First-principles data

1. PtPdSe4 [C2/m], -0.75% biaxial strain in the (100) plane: HISS density of states within about 0.2 eV of the Fermi level 0.180 states/eV per atom
2. tetragonal Sc₂AuAl [P4/mmm, #123]: vdW-DF2 density of states within about 0.2 eV of the Fermi level 0.731 states/eV per atom, mean Fermi velocity 3.232 10⁵ m/s
3. Sn9C [R3m]: DFT-PBEsol density of states within about 0.2 eV of the Fermi level 0.234 states/eV per atom
4. LaCo2Al [R-3m]: mBEEF density of states within about 0.2 eV of the Fermi level 0.656 states/eV per atom, mean Fermi velocity 3.683 10⁵ m/s, spin polarisation near the Fermi level -1.69 %, largest spin moment on one atom 1.532 μB
5. hexagonal CuSnO₂ [P6₃/mmc, #194]: DFT (LDA) density of states within about 0.2 eV of the Fermi level 0.956 states/eV per atom, largest spin moment on one atom 0.001 μB
6. trigonal BaSi₂ [P3̄m1, #164], at 6 GPa: DFT (LDA) density of states within about 0.2 eV of the Fermi level 0.379 states/eV per atom, mean Fermi velocity 5.821 10⁵ m/s
7. cubic MgZrIrCo [F4̄3m, #216], -1.5% (110) biaxial strain: HSE12 density of states within about 0.2 eV of the Fermi level 0.055 states/eV per atom, energy relative to the unstrained cell 8.220 meV/atom, mean in-plane stress, positive in tension -5.927 GPa
8. hexagonal PrAuGe [P6₃mc, #186]: optPBE-vdW density of states within about 0.2 eV of the Fermi level 1.769 states/eV per atom, spin polarisation near the Fermi level 92.63 %, largest spin moment on one atom 2.021 μB
9. tetragonal YPdZnSi₂ [I4̄m2, #119]: DFT-HSE06 density of states within about 0.2 eV of the Fermi level 0.170 states/eV per atom
10. tetragonal MgScGa₆ [P4/mmm, #123]: DFT-HSE06 density of states within about 0.2 eV of the Fermi level 0.407 states/eV per atom
11. tetragonal VRh₄ [I4/m, #87]: DFT (LDA) density of states within about 0.2 eV of the Fermi level 1.130 states/eV per atom
12. Cu2HgSnSe2Te2 [Fmm2], +0.5% uniaxial strain along [010]: r²SCAN+SOC density of states within about 0.2 eV of the Fermi level 0.069 states/eV per atom
13. orthorhombic Sc₄As₃S [Cmmm, #65], +2% (001) biaxial strain: DFT-r2SCAN density of states within about 0.2 eV of the Fermi level 0.242 states/eV per atom, energy relative to the unstrained cell 9.535 meV/atom, mean in-plane stress, positive in tension 3.702 GPa
14. CoPt3 [C2/m], +3.6% biaxial strain in the (001) plane, other dimensions held: DFT-HSE06 density of states within about 0.2 eV of the Fermi level 0.472 states/eV per atom, spin polarisation near the Fermi level -38.43 %, largest spin moment on one atom 2.539 μB, energy relative to the unstrained cell 53.05 meV/atom, mean in-plane stress, positive in tension 14.47 GPa; vs measured: unstrained CoPt3 (Cu3Au type, Pm-3m): ordered moment = 1.64 μB (for Co, atomically ordered)
15. Y2CuAu [Fm-3m]: DFT-PBEsol density of states within about 0.2 eV of the Fermi level 0.563 states/eV per atom, mean Fermi velocity 4.340 10⁵ m/s, shear modulus (Hill average) 35.56 GPa, Young's modulus (Hill average) 94.08 GPa, elastic constant C11 129.9 GPa, elastic constant C12 67.69 GPa
16. tetragonal TiPt₅P [P4/mmm, #123]: vdW-DF-C09 density of states within about 0.2 eV of the Fermi level 0.600 states/eV per atom